Relaxed structures from a DFT study of one impact of a neutral 25 eV Ar atom on Si(100)-(2×1), with one Br on each dimer atom; incident along the normal, aimed at a point 0.1 Å from the middle of the widest gap between the top atoms, on a line that passes 1.90 Å from Si 1.2 Å below the top and 0.15 Å from Si 2.5 Å below the top

They can include metastable forms, forms that only their symmetry keeps from distorting, and reference structures, such as a clean host or a free molecule. Many lattices were held, and may come from another functional. Learned potentials proposed many of the starting structures, and made any amorphous part.

A slab after an impact (1 Ar, 16 Br, 32 H and 144 Si atoms), relaxed in r2SCAN with the first 64 atoms held:
193
Lattice="10.8715 10.8715 0 -10.8715 10.8715 0 0 0 27.7" pbc="T T F"
H 0.806 0.806 2.004
H 1.912 1.912 2.004
H -1.914 3.522 2
H 3.524 3.524 2.004
H -0.804 4.632 2
H 4.63 4.63 2.004
H -4.63 6.241 2.004
H 0.804 6.24 2
H 6.242 6.242 2.004
H -3.524 7.348 2.004
H 1.914 7.349 2
H 7.348 7.348 2.004
H -7.35 8.958 2
H -1.912 8.959 2.004
H 3.522 8.958 2
H 8.959 8.959 2.004
H -6.24 10.067 2
H -0.806 10.066 2.004
H 4.632 10.067 2
H 10.066 10.066 2.004
H -4.632 11.676 2
H 0.806 11.677 2.004
H 6.24 11.676 2
H -3.522 12.785 2
H 1.912 12.784 2.004
H 7.349 12.785 2
H -1.914 14.394 2
H 3.524 14.395 2.004
H -0.804 15.503 2
H 4.63 15.502 2.004
H 0.804 17.111 2
H 1.914 18.221 2
Si 0 0 2.927
Si -2.718 2.718 2.927
Si 2.718 2.718 2.927
Si -5.436 5.436 2.927
Si 0 5.436 2.927
Si 5.436 5.436 2.927
Si -8.154 8.154 2.927
Si -2.718 8.154 2.927
Si 2.718 8.154 2.927
Si 8.154 8.154 2.927
Si -5.436 10.872 2.927
Si 0 10.872 2.927
Si 5.436 10.872 2.927
Si -2.718 13.589 2.927
Si 2.718 13.589 2.927
Si 0 16.307 2.927
Si -1.359 1.359 4.286
Si -4.077 4.077 4.286
Si 1.359 4.077 4.286
Si -6.795 6.795 4.286
Si -1.359 6.795 4.286
Si 4.077 6.795 4.286
Si -9.513 9.513 4.286
Si -4.077 9.513 4.286
Si 1.359 9.513 4.286
Si 6.795 9.513 4.286
Si -6.795 12.231 4.286
Si -1.359 12.231 4.286
Si 4.077 12.231 4.286
Si -4.077 14.948 4.286
Si 1.359 14.948 4.286
Si -1.359 17.666 4.286
Si -1.938 8.947 5.041
Si 0.017 2.689 5.627
Si -2.709 5.422 5.619
Si 5.466 8.137 5.626
Si -5.474 8.177 5.622
Si -8.151 10.875 5.635
Si 2.733 10.866 5.615
Si -5.452 13.608 5.635
Si -0.021 13.632 5.614
Si 5.436 13.592 5.634
Si -2.72 16.305 5.636
Si 0.002 19.025 5.631
Si 2.736 5.42 5.669
Si 0.158 8.118 5.684
Si 8.15 10.877 5.659
Si -2.737 11.038 5.725
Si 2.728 16.301 5.655
Si -1.364 4.037 6.947
Si -4.079 6.812 6.917
Si 4.119 9.524 6.945
Si 1.394 12.289 6.916
Si -6.81 9.535 7.009
Si -9.489 12.221 7.007
Si 6.783 12.253 7.017
Si -6.779 14.934 7.025
Si 4.109 14.944 7.018
Si -1.374 14.965 7.009
Si -4.062 17.647 7.008
Si 1.355 17.681 6.997
Si -1.342 20.374 6.998
Si 1.409 6.753 7.089
Si -4.158 12.322 7.089
Si -1.305 9.469 7.201
Si -5.377 5.44 8.339
Si -0.037 5.361 8.325
Si 2.807 8.191 8.33
Si 0.101 10.988 8.333
Si -2.726 2.752 8.367
Si -2.789 8.093 8.365
Si -8.172 8.18 8.361
Si -10.843 10.85 8.359
Si -5.471 10.89 8.404
Si 5.412 10.886 8.36
Si -8.127 13.569 8.385
Si -2.731 13.633 8.405
Si 2.747 13.564 8.351
Si -5.409 16.283 8.385
Si -0.017 16.334 8.356
Si -2.688 19.001 8.356
Si -1.875 6.247 9.427
Si 1.929 10.048 9.4
Si -1.351 1.359 9.645
Si -6.779 6.795 9.629
Si 6.805 9.511 9.639
Si 1.365 14.945 9.631
Si 1.358 4.074 9.684
Si 4.088 6.797 9.689
Si -4.078 9.511 9.693
Si -1.352 12.23 9.682
Si -4.038 4.119 9.798
Si -9.512 9.511 9.792
Si -6.798 12.235 9.831
Si 4.052 12.199 9.799
Si -4.073 14.959 9.836
Si -1.353 17.668 9.788
Ar 0.007 8.167 10.356
Si 2.735 16.3 10.944
Si 0.006 2.704 10.992
Si 2.686 5.47 11.017
Si -5.448 8.152 10.989
Si 5.462 8.154 10.989
Si -2.676 10.834 11.016
Si 8.165 10.866 10.962
Si 0.009 13.6 10.982
Si -8.165 10.862 11.197
Si -5.428 13.59 11.228
Si 5.448 13.59 11.154
Si -2.701 16.325 11.201
Si 0.003 19.023 11.181
Si -2.741 5.393 11.365
Si 2.761 10.904 11.352
Si 9.459 9.567 12.439
Si 6.865 12.166 12.426
Si 4.024 15.004 12.423
Si 1.431 17.599 12.417
Si 1.301 1.4 12.465
Si -1.255 3.976 12.521
Si 4.009 4.146 12.472
Si -4.163 6.891 12.508
Si 6.762 6.862 12.467
Si 4.178 9.415 12.508
Si -6.751 9.451 12.46
Si -3.995 12.159 12.471
Si 1.266 12.317 12.505
Si -1.287 14.905 12.453
Si 1.528 6.632 12.698
Si -1.523 9.676 12.704
Si 0.518 15.819 13.643
Si 3.209 18.513 13.646
Si 2.245 3.162 13.701
Si 4.997 5.914 13.695
Si 7.674 8.665 13.664
Si -4.99 10.395 13.698
Si 5.977 10.377 13.662
Si 10.37 11.352 13.658
Si 8.656 13.045 13.669
Si -2.226 13.145 13.696
Si 2.228 14.118 13.655
Si 4.907 16.799 13.656
Si 0.532 4.844 13.791
Si 3.316 7.63 13.787
Si -3.311 8.679 13.79
Si -0.517 11.459 13.789
Br 0.006 16.326 15.747
Br 2.704 19.021 15.75
Br -5.503 10.941 15.788
Br 5.448 10.895 15.757
Br -8.086 13.526 15.795
Br 2.739 13.601 15.755
Br 8.136 13.556 15.77
Br -2.763 13.656 15.789
Br -5.36 16.242 15.786
Br 5.417 16.279 15.757
Br -2.7 19.026 15.769
Br 0.01 21.725 15.762
Br 0.004 5.344 15.889
Br -2.817 8.149 15.887
Br 2.817 8.151 15.885
Br 0.011 10.952 15.883
